DFT results

Q: What does PBEsol, with HSE06's band energies give for tetragonal CuMg₂AlSe₄ [I4̄2m]?
A: The weighted electron mobility, the mobility times the density-of-states mass to the power 3/2 is 43 cm²/(V s) and the electron mobility along c is 550 cm²/(V s).

Q: What does PBEsol, with HSE06's band energies give for 2H-silicon carbide?
A: The weighted electron mobility, the mobility times the density-of-states mass to the power 3/2 is 710 cm²/(V s) and the electron mobility along c is 2300 cm²/(V s).

Q: What does PBEsol, with HSE06's band energies give for CdI2-type zirconium diselenide?
A: The weighted electron mobility, the mobility times the density-of-states mass to the power 3/2 is 91 cm²/(V s) and the electron mobility along c, where the crystal is tetragonal, trigonal or hexagonal is 28 cm²/(V s).

Q: What does PBEsol, with HSE06's band energies give for BaCu2Se2 [I4/mmm]?
A: The weighted electron mobility, the mobility times the density-of-states mass to the power 3/2 is 39 cm²/(V s) and the electron mobility along c, where the crystal is tetragonal, trigonal or hexagonal is 14 cm²/(V s).

Task: estimate the PBEsol, with HSE06's band energies result for Cu2InGaO4 [P-3m1].
Answer: weighted electron mobility, the mobility times the density-of-states mass to the power 3/2 56 cm²/(V s) and electron mobility along c, where the crystal is tetragonal, trigonal or hexagonal 200 cm²/(V s)